Computed values

1. tetragonal CrAl4 [I4/m]: DFT-PBEsol density of states within about 0.2 eV of the Fermi level 0.465 states/eV per atom, spin polarisation near the Fermi level -14.82 %, largest spin moment on one atom 0.441 μB